Computed values

At the HSE06 on r²SCAN geometries level, bulk GaSb (F-43m) in which Ge substitutes for 6.25% of the Ga (N_Ge = 1.1×10²¹ cm⁻³) (periodic array of neutral dopants, at the undoped r2SCAN+rVV10 lattice, no spin-orbit coupling) (remark: this method missed its lab check; the sampled k-points may miss some valleys) shows a rise of the absorption edge (undoped host with as many electrons in jellium) of 0.650 eV, an optical effective mass (undoped host with as many electrons in jellium) of 0.201 m_e and a unscreened plasma energy (undoped host with as many electrons in jellium) of 2.75 eV.

According to r2SCAN, MgZnO2, Pmc2₁ phase, with 12.5% of Zn replaced by In (2.6 × 10^21 cm^-3) (ordered alloy, periodic array of neutral dopants, at the undoped r2SCAN lattice, no spin-orbit coupling) (remark: the same calculation in HSE06 missed its lab check) has a rise of the absorption edge (undoped host with as many electrons in rigid bands) of 1.588 eV, an optical effective mass (undoped host with as many electrons in rigid bands) of 0.601 m_e and a unscreened plasma energy (undoped host with as many electrons in rigid bands) of 2.46 eV.